First-principles data

Fe diffusion via vacancies in TiSi2 (space group #63) (on the Ti site, paired with a V_Ti, axes a < c < b) was studied in optB86b-vdW on r2SCAN geometries (remark: the same calculation in r2SCAN missed its lab check; an upper bound), where its activation energy of diffusion at a fixed vacancy concentration equals 3.69 eV.